First-principles data

Crystal	Space group	Functional	Mass that the first step gives off as I [%]
Ca2SnI3	P3m1	r2SCAN+rVV10	21.9